Simulation summary

According to HSE06, the Ge–P complex (Ge_Si–P_Si) in diamond cubic Si [Fd-3m] (remark: shallow levels aren't counted) has a q (only stable state) of 1 e.